First-principles data

amorphous HfO2/amorphous In3GaZn2O8 heterostructure, added Ag atom (bonded to 3 O at 2.18 to 2.35 Å and 1 Zn at 2.59 Å; 0.5 Å into the amorphous In3GaZn2O8 from the interface) at interstitial Ag (charge +1; 0.5 Å into the amorphous In3GaZn2O8 from the interface) in a stack by hybrid DFT (HSE06) (remark: one small model of the interface; includes a wider rearrangement of the stack; atoms move off their sites) => intrinsic-atomic-orbital (IAO) charge of Ag (ground state) 0.73 e